| crystal | symmetry | functional | bulk modulus [GPa] |
|---|---|---|---|
| C₃₀H₁₂S₄ | P1̄, triclinic | r2SCAN+D3(BJ) | 8 |